Simulation summary

Rb2Mg5Tl3 (space group #139); r²SCAN; (ρλ)_max (worst transport axis) 63.8 ×10⁻¹⁶ Ω m²
SrCaAuAl (space group #38); r²SCAN; (ρλ)_max (worst transport axis) 33.7 ×10⁻¹⁶ Ω m²
CaMg3Sn2 (space group #12); r²SCAN; (ρλ)_max (worst transport axis) 52.0 ×10⁻¹⁶ Ω m²
Sr2ZnAs (space group Amm2); r2SCAN+rVV10; (ρλ)_max (worst transport axis) 170 ×10⁻¹⁶ Ω m²
Sc6AsS3 (space group #11); r²SCAN; (ρλ)_max (worst transport axis) 40.8 ×10⁻¹⁶ Ω m²
Co2Sn3 (space group #167); r²SCAN; (ρλ)_max (worst transport axis) 32.7 ×10⁻¹⁶ Ω m²; spin polarization P of the electric current 84 %
MnPd7Sb2As2 (space group #139); r²SCAN; (ρλ)_max (worst transport axis) 33.3 ×10⁻¹⁶ Ω m²; spin polarization P of the electric current -8 %
V7Ga3H2 (space group #65); r²SCAN; (ρλ)_max (worst transport axis) 24.4 ×10⁻¹⁶ Ω m²
Ca3RhCu (space group Pmmn); r²SCAN; (ρλ)_max (worst transport axis) 31.3 ×10⁻¹⁶ Ω m²
BaAu2Sn (space group #166); r²SCAN; (ρλ)_max (worst transport axis) 131 ×10⁻¹⁶ Ω m²
Y2RuGa6 (space group #164); r²SCAN; (ρλ)_max (worst transport axis) 19.7 ×10⁻¹⁶ Ω m²
SrPd3Ag2 (space group #191); r²SCAN; (ρλ)_max (worst transport axis) 18.6 ×10⁻¹⁶ Ω m²
Ba2Pd3As (space group #25); r²SCAN; (ρλ)_max (worst transport axis) 82.1 ×10⁻¹⁶ Ω m²
ordered YCu2Sn0.5Ge1.5 (space group #115); r²SCAN; (ρλ)_max (worst transport axis) 26.4 ×10⁻¹⁶ Ω m²
La2ZnAl7 (space group #99); r²SCAN; (ρλ)_max (worst transport axis) 16.2 ×10⁻¹⁶ Ω m²
NbTcP (space group #62); r²SCAN; (ρλ)_max (worst transport axis) 20.4 ×10⁻¹⁶ Ω m²